C10H8AuCl2N3O3 (space group C2/c)
functional: hybrid DFT (HSE06)
calculated least direct gap: 2.69 eV
calculated band gap with spin-orbit coupling: 2.75 eV
calculated least direct gap with spin-orbit coupling: 2.75 eV

La6PtIn3 (space group Pnnm)
functional: DFT (r2SCAN)
states at the Fermi level per eV per atom of its element (La 5d): 0.89
states at the Fermi level per eV per atom of its element (La 4f): 0.13
states at the Fermi level per eV per atom of its element (Pt 5d): 0.14
states at the Fermi level per eV per atom of its element (In 5s): 0.021
states at the Fermi level per eV per atom of its element (In 5p): 0.64